According to optB86b-vdW on r²SCAN geometries, tin diffusion via vacancies in NiSi$_2$ (nickel disilicide) (Fm$\bar{3}$m) (Si-site species + V_Si pair, chemical-potential range cut off by elemental precipitation or spontaneous vacancies, stability against other compounds not imposed) (remark: the same calculation in r2SCAN missed its lab check; an upper bound; diffusion in real samples may be far faster) has an activation energy of diffusion with equilibrium vacancies, Ni-rich of 0.90 eV and an activation energy of diffusion with equilibrium vacancies, Si-rich of 1.39 eV.
According to HSE, Mg on Bi's site in BiSbTe3 (P2/m) (an ordered alloy) has a shortest Mg–Te bond length, q = -1 of 2.92 Å and an off-center displacement of Mg (charge state -1) of 0.10 Å.
According to ωB97M-V//r²SCAN+rVV10, the ligand transfer F* + Ti(NMe2)4 → NMe2* + TiF(NMe2)3, which hands NMe2 to a top Hf atom (originally bonded to 6 F) on HfF$_4$ (100) (simulation cell with a 1.52 nm² cross-section parallel to the surface) (remark: r2SCAN+rVV10 missed its lab check on barriers; a higher saddle may lie on the way; a lower path may exist) has an energy barrier from the adsorbed state of 0.23 eV, a ΔE$_{TS}$ (relative to the separated reactants) of -1.79 eV and a reverse activation barrier relative to the adsorbed products of 0.18 eV.
According to DD-PBE0 on HSE06 geometries, Ga$_{Si}$–Ga$_{Si}$ in 4H-carborundum (4H polytype, charge -1, spin 1/2, on the hexagonal site of Si and the hexagonal site of Si, about Cs symmetry, nucleus: Ga with 4 C at 1.98 to 2.03 Å, part of the defect, 2.01 Å from the atom with the most spin, mean of 2 alike) has a ⁶⁹Ga nuclear quadrupole coupling eQV_zz/h of 25.5 MHz and a Voronoi spin population of the atom of 0.029 electrons.
According to rev-vdW-DF2, the band of the Mo-O stretch of O bonded to Mo (one mode per cell) at the reacting site after the step O-H* + MoOCl4 → O-MoOCl3* + HCl on α-cristobalite SiO$_2$(101) surface with 4.9 single silanol groups per nm² (cell covering 1.6 square nanometres) (remark: not checked against measurements; the product may have lower forms) has an out-of-plane IR intensity per cell of 9.3 km/mol.
At the level of a mean-field microkinetic model on optB88-vdW//rev-vdW-DF2 (worse than guessing on published processes), thermal ALD of Mo2N on Mo/N-terminated β-Mo2N(001) from MoOCl4, then (CH3)3CNH2 (doses: 10 Pa for 2 s then 100 Pa for 10 s, with 5 s purges) (remark: this model missed its lab check; the model lacks some of a nitride's states, so a lack of growth may be false; no growth of Mo2N, with solid MoCl2 favoured; that may be false, as this functional puts deposition too far uphill) shows a net areal density of Mo atoms added per cycle at 100 °C of 0.00 atoms/nm², a net areal density of N atoms added per cycle at 100 °C of 0.00 atoms/nm², a net areal density of Mo atoms added per cycle at 200 °C of 0.00 atoms/nm², a net areal density of N atoms added per cycle at 200 °C of 0.00 atoms/nm², a net areal density of Mo atoms added per cycle at 300 °C of 0.00 atoms/nm² and a net areal density of N atoms added per cycle at 300 °C of 0.00 atoms/nm².
At the LAK on r²SCAN geometries level, Zn2SnO4 (P4122) with Ta on 25% of the Sn sites (3.1×10²¹ cm⁻³) (periodic array of neutral dopants, at the undoped r2SCAN lattice, no spin-orbit coupling) (remark: the same calculation in HSE06 missed its lab check; the Fermi level is uncertain) shows an E$_F$ relative to the VB edge of 4.238 eV and an increase in the optical gap ΔE$_g$,opt of 1.973 eV.
At the r²SCAN+rVV10//rev-vdW-DF2 level, CHOH adsorbed on Mo(110) precovered with 4.5 N(CH3)2 per nm² (1.12 nm² cell) (remark: the same calculation in rev-vdW-DF2 missed its lab check on clean surfaces; an adsorbed state may be short-lived) shows an E$_{ads}$ − E$_{ads}$(clean surface), positive if weaker of 0.28 eV.
At the HSE06//r²SCAN+rVV10 level, a single V adatom on monolayer WS$_2$ (remark: the same calculation in r2SCAN+rVV10 missed its lab check on barriers) shows an adatom migration barrier for hopping in the most favourable direction of 0.421 eV.
According to LAK on r²SCAN geometries, a Ga atom (neighbours O at 1.89, 1.92, 1.96 and 2.01 Å; H at 1.67 Å; nearest metal In at 3.13 Å; 1.67 Å from the defect) at interstitial H (charge -1; as H on metal; nearest metals Ga at 1.7 Å, In at 1.9 Å, Ga at 2.8 Å, Ga at 3.0 Å and Ga at 3.0 Å) in amorphous indium gallium zinc oxide with an atomic ratio of In:Ga:Zn = 2:3:1 (remark: such values missed their lab check; a learned potential made the glass; usually not the lowest form at this charge) has a gallium-71 quadrupolar coupling C_Q of -21.7 MHz and a quadrupolar asymmetry of 0.36.
According to r²SCAN+rVV10, the etch step (*Ge)2(*GeH)Ge(OH) + H2O(g) + H2O(g) → (*Ge)2Ge(OH)2 + *GeH2 + H2O(g) (H2O breaking the Ge-Ge dimer bond, with a second H2O as the proton's relay) on (2×1)-reconstructed Ge(100) surface with one OH/H pair on every dimer and all OH on the same side of the row (at the Ge that loses its 2.51 Å bond, starting from O at 1.80 Å and Ge at 2.44, 2.45, 2.51 Å, 1.28 nm² surface cell) has a dipole moment change Δμ$_z$ per cell (z pointing out of the surface, after minus before the step, any volatile product removed) of 0.01 e Å.
According to GGA-PBEsol, H solute at the Σ13(510)[001] symmetric tilt grain boundary of fcc Cu (areal solute density 1.02 atoms/nm²) (remark: the same calculation in r2SCAN missed its lab check) has a lowest segregation energy E$_{seg}$,min with respect to the most stable solute site in bulk Cu (negative if bound) of -0.28 eV.
According to r²SCAN+rVV10//rev-vdW-DF2, the reaction Pt(CH3)3(Cp)* → Pt(CH2)(CH3)2(Cp)* + H* on Si-terminated PtSi(011) (axes b < a < c) precovered with 3.8 N(CH3)2 per nm² (1.58 nm² of surface per periodic cell) (remark: the same calculation in rev-vdW-DF2 missed its lab check on clean surfaces' barriers; it binds differently on the clean surface) has a transition-state energy relative to that on the clean surface, both referenced to the gas phase of 0.79 eV.
At the HISS level, N substituting for O near the a-HfO$_2$/a-SiO$_2$ interface (1.3 Å into the amorphous HfO2 from interface 1, at a site bonded to 3 Hf, Fermi level at the VBM of amorphous HfO2, against N2 molecules and O2 molecules) (remark: one site in one model; includes a wider rearrangement of the stack; an unsure charge correction; not checked against measurements) shows a formation energy, charge state +3 of -1.77 eV.
According to HSE06 on r²SCAN+rVV10 geometries, wurtzite-structure AlN containing 16.7 at.% zinc and 16.7 at.% titanium relative to total cations ((0001) thin film, in-plane biaxial strain +2%, one Al$_{32}$Zn$_8$Ti$_8$N$_{48}$ quasirandom supercell, homogeneous ferroelectric switching along the path through the planar h-BN-like configuration) has a calculated band gap (at the transition state) of 1.30 eV.
According to HSE06-D3(BJ)//r²SCAN+rVV10, the reaction Zn(C2H5)2(g) + NH2* → NH(ZnC2H5)* + C2H6(g) (exchange with a surface group; the two bonds swap partners) at a surface Al atom on otherwise clean AlN(10-10) (a neighbouring N bears H, 1.23 nm² cell) (remark: not checked against measurements; a barrierless path may exist; a higher saddle may lie on the way; a lower path may exist; the saddle covers only a later part of the step; the saddle covers only part of the step) has an activation barrier for the reverse reaction, starting from the adsorbed products of 0.38 eV.
According to r²SCAN, an excess Ti atom in non-crystalline Al$_2$O$_3$ (E$_F$ = E$_g$/2 above the VBM) (remark: not checked against measurements; a learned potential made the glass) has a stable charge state q of 3 e.
According to r²SCAN, the point defect Hf$_{Si}$ in zircon (ZrSiO$_4$) (remark: this charge state isn't settled) has a shortest Hf–O bond length, q = +3 of 1.91 Å, an off-center displacement of Hf (charge state +3) of 1.45 Å, a shortest Hf–O bond length, q = 0 of 1.88 Å and an off-center displacement of Hf (charge state 0) of 0.00 Å.
At the HSE06 on r²SCAN geometries level, an O atom (bonded to 1 In and 2 Ga; 2.89 Å from the defect) at an O vacancy holding one H (charge -1; as H on metal; the missing O was bonded to 1 In, 1 Ga and 1 Zn; nearest metals Zn at 1.7 Å, In at 2.0 Å, Ga at 2.6 Å, Ga at 3.4 Å and Ga at 3.6 Å) in amorphous phase of InGaZnO$_4$ (3 K/ps quench) (remark: such values missed their lab check; a learned potential made the glass; metals trap two of the electrons, and in HSE06 such forms are almost never as stable as charge +1) shows an oxygen-17 quadrupolar coupling C_Q of 6.13 MHz.
According to r²SCAN+rVV10, Nb_6 on graphene (lowest-energy isomer identified, without surface reaction) (remark: this method missed its lab check; the program warned about an electronic state) has an E_(N−1) + E$_1$ − E$_N$ (adsorbed clusters and isolated adatom) of 4.09 eV.
At the r²SCAN+rVV10 level, a single Cl adatom on Al(110) (remark: this method missed its lab check on barriers) shows an adatom migration barrier for hopping in the most favourable direction of 0.140 eV and a second-lowest directional hopping barrier for surface diffusion of 0.413 eV.
At the RPBE//rev-vdW-DF2 level, the SiH$_3$SiH$_2$–H bond-breaking step Si$_2$H$_6$* → SiH$_3$SiH$_2$* + H* on Si-terminated Mo$_3$Si(110) with 3.7 PF$_3$ nm⁻² preadsorbed (1.35 nm² of surface per periodic cell) (remark: the layer rearranges into a higher form than its reference, and a lower one may exist; the reactant is unbound in this method, so this means little) shows an activation energy (E$_a$) relative to the adsorbed reactant state of 0.13 eV.
According to rev-vdW-DF2//r²SCAN+rVV10, the etch step (*N)SiF3 + HF(g) + H2O(g) → *NH + H2O(g) + SiF4(g) (HF breaking the last Si-N back bond, with H2O as the proton's relay; once the site has reacted with 2 HF; the site also has a dative bond) on β-Si$_3$N$_4$(0001) terminated with 6.0 NH$_2$/nm² and 6.0 NH/nm² (simulation cell with a 1.50 nm² cross-section parallel to the surface) (remark: not checked against measurements; a proton is already shared or passed in the adsorbed state; the reference surface relaxed to a lower form) has a combined adsorption energy of the two reactant molecules before reaction (negative = exothermic) of -1.43 eV.
At the ωB97M-V//ωB97X-D3(BJ) level, the gas-phase ligand exchange Rh(Me-amd)(CO)2 + AlCl3 → RhCl(CO)2 + Al(Me-amd)Cl2 (Me-amd: N,N'-dimethylacetamidinate) (remark: not checked against measurements) shows a relative enthalpy ΔH of the singlet TS in step 2 of 2 at 298 K (separated reactants as zero) of -120.1 kJ mol⁻¹.